Compound & System & Theory & Proportion of the adsorbed gas released [%] \\
\hline
ATO-type SiO2 at 390 K and 8 bar & 10% CF4 in N2, emptied to 0.02 bar & r2SCAN-D4 & 95.5 \\